First-principles data

Within r2SCAN+U, Mn3Nb6O11(10-10) surface [P-3m1, no. 164] (a half-occupied layer of O termination above MnO) is found to have a directionally averaged tensile surface stress of -0.6 N/m.

The hydrogen interstitial (H(i)) in spinel Y2MgSe4 was studied in r2SCAN+rVV10 with HSE06 band edges, where its trap level Et − Ev (−/+) equals 1.39 eV and its trap depth Ec − Et (−/+) equals 0.78 eV.

A substitutional manganese impurity at the magnesium site (Mn(Mg)) in forsterite (Mg2SiO4) [Pnma, no. 62] (crystallographic site 4c, frac. coords. [0.22, 0.25, 0.49]) was studied in r2SCAN with HSE06 band edges, where its trap level Et − Ev (+/2+) equals 1.44 eV, its trap depth Ec − Et (+/2+) equals 5.26 eV, its trap level Et − Ev (0/+) equals 2.61 eV and its trap depth Ec − Et (0/+) equals 4.08 eV.

Within r2SCAN+rVV10 with HSE06 band edges, interstitial cadmium (Cd(i)) in CdZnSe2 [P-4m2, no. 115] (remark: further charges may be stable) is found to have a N_unpaired (q = +2) of 0.00, a N_unpaired (q = +1) of 1 and a N_unpaired (q = 0) of 0.00.

Within HSE, an yttrium–carbon defect pair (Y(Zr)–C(O)) in monoclinic ZrO2 [P21/c, no. 14] is found to have an association energy (positive if bound) for C(O)^••• + Y(Zr)′ ⇌ (C(O)-Y(Zr))^•• of 0.89 eV, an association energy (positive if bound) for C(O)^• + Y(Zr)′ ⇌ (C(O)-Y(Zr))^× of 0.46 eV, an association energy (positive if bound) for C(O)^× + Y(Zr)′ ⇌ (C(O)-Y(Zr))′ of 0.14 eV and an association energy (positive if bound) for C(O)′′ + Y(Zr)′ ⇌ (C(O)-Y(Zr))′′′ of -0.78 eV.

Within HSE, a mercury-on-copper antisite defect (Hg(Cu)) in CuHg2BS4 [I-4, no. 82] (remark: further charges may be stable) is found to have a trap level Et − Ev (0/+) of 1.25 eV and a trap depth Ec − Et (0/+) of 0.00 eV.

Within r2SCAN with HSE06 band edges, a substitutional magnesium impurity at the scandium site (Mg(Sc)) in Sc2SeS2 [Immm, no. 71] (remark: further charges may be stable) is found to have a spectral width of the emission at T = 300 K (e⁻ capture, initial q = 0) of 0.38 eV.

A substitutional aluminum impurity at the zirconium site (Al(Zr)) in ZrS2 [R-3m, no. 166] (in the growth limit that most favours this defect) was studied in r2SCAN+rVV10 with HSE06 band edges (remark: further charges may be stable), where its E_form (EF at midgap) equals 1.15 eV.

Ba2SrO3(103) surface [Fddd, no. 70] (Ba2SrO3 termination above Ba2SrO3, from the bulk band edges) was studied in r²SCAN, where its IP equals 3.48 eV.

beta-Cu2V2O7(011) surface [C2/c, no. 15] (O termination above O and 3 O) was studied in r²SCAN, where its surface relaxation Δz of the outer O atoms (relative to the slab center, outward positive) equals -0.07 Å.

Within HSE, BaSm2PtO5(001) surface [P4/mbm, no. 127] (a half-occupied layer of O termination above Sm2O, from the bulk band edges) (remark: 4f levels left out) is found to have an IP of 6.32 eV.

A substitutional iron impurity at the titanium site (Fe(Ti)) in sphene (CaTiSiO5) [C2/c, no. 15] was studied in r2SCAN with HSE06 band edges (remark: further charges may be stable), where its trap level Et − Ev (0/+) equals 1.48 eV, its trap depth Ec − Et (0/+) equals 3.21 eV, its trap level Et − Ev (−/0) equals 2.30 eV, its trap depth Ec − Et (−/0) equals 2.39 eV, its trap level Et − Ev (2−/−) equals 4.18 eV and its trap depth Ec − Et (2−/−) equals 0.50 eV.

MoSi2-type Ti2Zn was studied in r²SCAN, where its nearest-neighbour Ti–Zn distance equals 2.75 Å.

Within r2SCAN+rVV10 with HSE06 band edges, Sn on Sb's site in InSb2S4Cl [C2/m] (site 4i at 0.45 0 0.22) (remark: further charges may be stable) is found to have a ZPL of the conduction-band-to-defect transition (initial charge state 0) of 1.55 eV, an E_rel (e⁻ capture at q = 0) of 0.50 eV, a mean phonon energy Eph for capture of an electron by the 0 charge state of 25 meV, a lower limit on the Huang–Rhys factor for electron capture by a center of charge 0 of 20.4, a configuration-coordinate crossing-point barrier for electron capture by the 0 charge state of 0.55 eV and a PL band maximum ħω_max for radiative capture of a CBM electron in charge state 0 of 1.05 eV.

Within HSE, Mg3Se2S(010) surface [Cc, no. 9] (Mg2SeS termination above Mg2SeS, from the bulk band edges) is found to have an electron affinity (EA) of 3.07 eV.

Within r2SCAN with HSE06 band edges, Mn on Y's site in YAP (YAlO3) is found to have a spectral width of the emission at T = 300 K (e⁻ capture, initial q = 0) of 0.86 eV.

N on O's site in K2ZrSi3O9 [P63/m] (site 6h at 0.48 0.39 0.25) was studied in r2SCAN with HSE06 band edges (remark: further charges may be stable), where its trap level Et − Ev (−/0) equals 2.75 eV and its trap depth Ec − Et (−/0) equals 3.93 eV.

Within r²SCAN, the neutral calcium vacancy (V(Ca)) in CaZnSi3O8 [P-1, no. 2] (Ca-rich growth conditions) is found to have a defect formation energy of 11.24 eV.

Within HSE, BaCaO2(102) surface [Pnma, no. 62] (Ba termination above O, Ba and O, from the bulk band edges) is found to have an electron affinity (EA) of -0.18 eV.

The (110) surface of Co3CdN [Pm-3m] (ending in half a plane of Co over CoCdN) was studied in r²SCAN, where its surface relaxation Δz of the outer Co atoms (relative to the slab center, outward positive) equals -0.26 Å.

The (101) surface of As2Se3 [Pnma] (ending in Se over Se) was studied in r2SCAN+rVV10, where its E_surf equals 0.22 J/m².

Within HSE, Al on Si's site in K-phase YSiO2N [C2/c] (site 8f at 0.2 0.21 0.12) (remark: By its imaginary polar vibration the perfect crystal would distort at 0 K, and these numbers are for the undistorted form) is found to have a trap level Et − Ev (−/0) of 0.91 eV and a trap depth Ec − Et (−/0) of 4.85 eV.

Al on Sn's site in Mg2SnGeP4 [I-4] was studied in r2SCAN with HSE06 band edges (remark: further charges may be stable), where its N_unpaired (q = 0) equals 1 and its N_unpaired (q = -1) equals 0.00.

Al on Ge's site in Ge3Si13 [P1] (site 1a at 0.5 0.82 0.06, in the growth that favours it most) was studied in r2SCAN with HSE06 band edges, where its formation energy (charge 0, Fermi level at VBM) equals 1.09 eV and its formation energy (charge -1, Fermi level at VBM) equals 1.12 eV.

Within r2SCAN+rVV10 with HSE06 band edges, F on S's site in WMoS4 [Amm2] (site 4d at 0 0.12 0.33) is found to have a N_unpaired (q = +1) of 0.00, a N_unpaired (q = 0) of 1 and a N_unpaired (q = -1) of 0.00.

C6H8Ag2N4O6S(11-1) surface [P-1, no. 2] (H (out of HO2) termination above CNO, 2 H, 2 O (out of HO2) and AgH) was studied in r2SCAN+rVV10, where its E − E_VBM of occupied surface states equals 0.11 eV and its directionally averaged tensile surface stress equals 0.4 N/m.

Within r2SCAN+rVV10, BaCaAs2(10-11) surface [P-6m2, no. 187] (a half-occupied layer of As termination above Ca) is found to have a work function Φ of 3.74 eV.

The (11-1) surface of LaAsO3 [P21/m] (ending in O over AsO, from the bulk band edges) was studied in r²SCAN, where its IP equals 5.57 eV.

Within r2SCAN+rVV10, Cs2PdSb2(110) surface [Cmcm, no. 63] (Cs termination above Sb and Cs) is found to have a directionally averaged tensile surface stress of 0.3 N/m.

Within HSE, InAl4Sb5(010) surface [Imm2, no. 44] (AlSb termination above AlSb, AlSb and InSb, from the bulk band edges) is found to have an IP of 5.08 eV.

Rb2RuO4(010) surface [Pnma, no. 62] (O termination above Rb2RuO2, from the bulk band edges) was studied in r²SCAN, where its IP equals 4.55 eV.

Within r2SCAN with HSE06 band edges, Ag vacancy in Ag2TeS3 [Cc] (site 4a at 0.0 0.28 0.46) (remark: further charges may be stable) is found to have a trap level Et − Ev (−/+) of 0.29 eV and a trap depth Ec − Et (−/+) of 1.98 eV.